Crystal, Case, Theory, Remark, Quadrupole coupling C_Q of ⁶⁷Zn [MHz], Field-gradient asymmetry η
InGaZnO4 with an amorphous structure, "Zn atom (neighbours O at 1.88, 1.91, 1.98 and 2.06 Å; nearest metal In at 2.92 Å; 2.21 Å from the defect) at interstitial H (charge +1; as a hydroxyl; nearest metals Zn at 2.2 Å, In at 2.5 Å, In at 2.6 Å, Ga at 2.6 Å and In at 2.7 Å)", LAK on r²SCAN geometries, such values missed their lab check; a learned potential made the glass, -26.3, 0.66